Computed values

1. Ni5Cu7 (space group P-3m1), (01-14) surface: DFT-r2SCAN surface energy 1.8 J/m²
2. KP₃O₈ (space group Pnma), (010) surface: DFT-r2SCAN surface energy 0.2 J/m²
3. La₂CrO₆ (space group C2/c), (101) surface, non-spin-polarized: DFT-r2SCAN surface energy 0.6 J/m²
4. CaLaGa₃O₇ (space group Cmm2), (221) surface: DFT-r2SCAN surface energy 1.1 J/m²